We ran hybrid DFT (HSE06) on K$_4$Zn$_7$Sn$_6$Sb$_{10}$ in P-4, No. 81 and found that its formation enthalpy is -0.2 eV atom⁻¹. When Pd$_3$CuZn$_5$ in C2/m, No. 12 is calculated with DFT (r2SCAN), the magnetization M is 0.0 μB per atom. When spinel MgRh2O4 in Fd-3m is calculated with r²SCAN+U, the formation enthalpy is -1.6 eV atom⁻¹. When CaCo5O10 in P1 is calculated with r²SCAN+U, the max. atomic moment is 1.00 μB, the volume magnetization μ$_{0M}$ is 0.14 T and the energetic preference for ferromagnetism over the lowest-lying alternative ordering is -6 meV per magnetic atom. We ran DFT (r2SCAN) on CsLiYTe3 in Cmcm and found that its width of the transparency window above the lowest plasmon is 1.09 eV, its energy width of the hyperbolic regime is 0.18 eV, its CIE 1976 a,b chroma is 16, its CIELAB lightness is 41, its red–green coordinate a* is 1 and its b* component in CIE L*a*b* color space is -16. When Si$_3$N$_4$ in P2/m, No. 10 (temperature: 300) is calculated with Boltzmann equation in r²SCAN, the lattice thermal conductivity (κ$_{xx}$ + κ$_{yy}$ + κ$_{zz}$)/3 at 300 K (r2SCAN, BTE) is 171.20 W/(m·K), the κ$_{lat}$ along the lowest-conductivity axis (T = 300 K, r²SCAN) is 99.9 W/(m·K), the r2SCAN anisotropy ratio (max/min) of the lattice thermal conductivity κ$_L$ at 300 K is 2.7, the mean phonon Γ/ω (r2SCAN, 300 K) is 0.2 % and the Wigner coherence term as a fraction of the total lattice thermal conductivity at 300 K (r2SCAN, Boltzmann transport) is 0.09 %. Measurements on Si3N4 (phase not stated) find a thermal conductivity of 30 W/(m K) (ceramic, dense). When TlPb2LaSnSe4S in R3m (gap: HSE06, wavelength: 365, period: 100, width: 30, height: 100) is calculated with Meep, on r²SCAN with the gap of HSE06, the ER of the wire-grid polarizer (WGP) at 365 nm is 35.3 dB and the TM transmittance of the wire-grid polarizer at 365 nm is 71 %. When LiAuGa$_2$Te$_4$ in P-4m2, No. 115 is calculated with hybrid DFT (HSE06), the calculated VBM–CBM gap is 0.5 eV. When Zn$_7$O$_6$S in C2, No. 5 is calculated with an optimally tuned hybrid with spin-orbit coupling, the calculated VBM–CBM gap is 2.9 eV. We ran r²SCAN+rVV10 on InGa$_2$P$_3$ in Imm2, No. 44 (temperature: 300) and found that its c-axis lattice thermal conductivity at 300 K from the Boltzmann transport equation with r2SCAN is 48.27 W/(m·K) and its isotope effect P = κ$_{pure}$/κ$_{nat}$ − 1 on the lattice thermal conductivity at 300 K in vdW-corrected r2SCAN is 3.8 %. When Cu$_2$Mg$_2$Hg$_3$CdGa$_2$Te$_{10}$ in C2, No. 5 is calculated with Boltzmann equation in r²SCAN+rVV10, the Wigner coherence term as a fraction of the total lattice thermal conductivity at 300 K (r2SCAN, Boltzmann transport) is 10.83 %, the lattice thermal conductivity anisotropy ratio κ$_{max}$/κ$_{min}$ at 300 K (BTE, r2SCAN) is 1.97, the lattice contribution to the thermal conductivity along the least conducting axis at 300 K, calculated by solving the BTE with the r²SCAN functional is 0.64 W/(m·K), the r2SCAN+vdW average phonon linewidth-to-frequency ratio at 300 K is 3.0 % and the lattice thermal conductivity (κ$_{xx}$ + κ$_{yy}$ + κ$_{zz}$)/3 at 300 K (r2SCAN, BTE) is 1.03 W/(m·K). We ran DD-RSH-CAM with spin-orbit coupling on LiBe$_2$GaSe$_4$ in Pmn2$_1$, No. 31 and found that its calculated VBM–CBM gap is 3.8 eV. We ran strained cells' levels (r²SCAN, without spin-orbit coupling) on CdAs$_2$ in Pna2$_1$, No. 33 (temperature: 300, bands: hse06, carriers: holes, doping: 19) and found that its hole deformation potential is 1.2 eV. We ran DFT (r2SCAN) on La$_2$ZnSnO$_6$ in P2$_1$/c, No. 14 and found that its formation enthalpy is -2.8 eV atom⁻¹. We ran r²SCAN+U on Y$_3$Ga$_3$Cr$_2$O$_{12}$ in Ia-3d, No. 230 and found that its formation enthalpy is -3.0 eV atom⁻¹. When CaPt$_2$O$_4$ in P4$_2$/mmc, No. 131 is calculated with DFT (PBEsol), the bulk modulus K is 94 GPa. When Mo3S4 in R-3 is calculated with G0W0@r²SCAN, the G0W0 band narrowing at the Fermi level (r2SCAN starting point) is -2 %, the G0W0 occupied bandwidth (r2SCAN starting point) is 6.53 eV and the G_0W_0(r²SCAN) QP spectral weight Z at the Fermi energy is 0.67. We ran hybrid DFT (HSE06) on AuBS$_2$ in I-42d, No. 122 and found that its calculated VBM–CBM gap is 2.5 eV. We ran hybrid DFT (HSE06) on MgPd3O6 in Cmmm and found that its calculated direct gap E$_g$^dir is 1.39 eV, its volumetric mass density is 6.78 g/cm³ and its E$_{compound}$ − E$_{competing}$ phases is 25 meV atom⁻¹. When CoO$_2$ in Pbcn, No. 60 is calculated with DFT (r2SCAN), the magnetization M is 0.3 μB per atom. When GaAl(BO$_3$)$_2$ in P2/c, No. 13 is calculated with hybrid DFT (HSE06), the calculated VBM–CBM gap is 7.0 eV. When La4Se2O7 in P-1 (temperature: 300) is calculated with Boltzmann equation in PET-MAD, on a structure that the potential relaxed and DFT didn't, the relative coherence contribution to the lattice thermal conductivity at 300 K (BTE, machine-learned potential) is 35.99 %, the four-phonon scattering fraction for heat-carrying phonons at 300 K (BTE, MLIP) is 20.3 %, the thermal-conductivity-weighted median phonon mean free path at 300 K from the BTE with a machine-learning interatomic potential is 8.0 nm, the κ$_{lat}$ (a axis, 300 K, MLIP-BTE) is 1.41 W/(m·K), the b-axis lattice thermal conductivity at 300 K (machine-learned interatomic potential, phonon BTE) is 1.44 W/(m·K) and the c-axis lattice thermal conductivity at 300 K from the Boltzmann transport equation with a machine-learned potential is 0.83 W/(m·K). When BiAsO$_3$ in Cc, No. 9 is calculated with HSEsol, the calculated direct gap E$_g$^dir is 3.92 eV, the volumetric mass density is 6.49 g/cm³ and the E$_{compound}$ − E$_{competing}$ phases is 84 meV atom⁻¹. We ran r²SCAN+rVV10 on Ca$_2$CdSb$_2$ in Cmc2$_1$, No. 36 and found that its bulk modulus K is 38 GPa.